Computed values

compound	symmetry	case	method	remark	result
Zr3PbO8	I-42m	-	r2SCAN	-	theoretical widest band gap in the vicinity of the Fermi level 2.674 eV; theoretical occupied-unoccupied gap 2.674 eV
Mg2Pb2SnS5	C2/m	Ag substituting for Mg, 1 in 6	HSE06	-	theoretical widest band gap in the vicinity of the Fermi level 0.575 eV; theoretical occupied-unoccupied gap 0.000 eV
In₂GaAl₃As₆	P1, no. 1	Tl-for-Ga substitution, 1 in 4	HSE06	-	theoretical widest band gap in the vicinity of the Fermi level 1.369 eV; theoretical occupied-unoccupied gap 1.369 eV
Pb₄Sn₃S₇	Cm, no. 8	Sb-for-S substitution (site 2 of 7), 1 in 21	HSE06	-	theoretical widest band gap in the vicinity of the Fermi level 0.454 eV; theoretical occupied-unoccupied gap 0.000 eV
Ba₄AsSe₂Cl	P2/m, no. 10	-	LDA	-	theoretical widest band gap in the vicinity of the Fermi level 0.721 eV; theoretical occupied-unoccupied gap 0.721 eV
SrY₂Te₄	P2/m, no. 10	neutral Y vacancy (site 1 of 2), 28-atom cell	DSH	-	theoretical widest band gap in the vicinity of the Fermi level 0.679 eV; theoretical occupied-unoccupied gap 0.000 eV
VOF₂	P2₁/c, no. 14	Cl-for-O substitution, 1 in 8	HSE06	doubtful	theoretical widest band gap in the vicinity of the Fermi level 3.176 eV
NaH₄AsO₅	P2₁/m, no. 11	N-for-O substitution (next to 1 As and 3 H), 5% N	HSE06	doubtful: the cells may differ in a second way, such as a distortion that only some of them made, so their differences needn't come from the stated change	theoretical widest band gap in the vicinity of the Fermi level 4.111 eV; theoretical occupied-unoccupied gap 1.447 eV; largest local spin magnetic moment μ_spin 0.549 μB